Simulation summary

Crystal  Case  Theory  Kinetic energy of OH along the surface normal at t = 6.49 fs [eV]  Kinetic energy of OH along the surface normal at t = 13.42 fs [eV]  Kinetic energy of OH along the surface normal at t = 19.66 fs [eV]  Kinetic energy of OH along the surface normal at t = 27.79 fs [eV]  Kinetic energy of OH along the surface normal at t = 36.62 fs [eV]  Kinetic energy of OH along the surface normal at t = 45.62 fs [eV]
rearranged form of hydroxylated hexagonal La2O3(0001), with OH  recoil ejection of OH from the surface, T = 0 K, supercell area 1.20 nm², one trajectory following a 6.239 eV outward normal recoil of the whole OH species, with its O atom 0.76 Å deeper than the topmost atom and 2 O–La bonds to the surface  r²SCAN molecular dynamics  5.72  4.80  4.08  3.36  2.81  2.42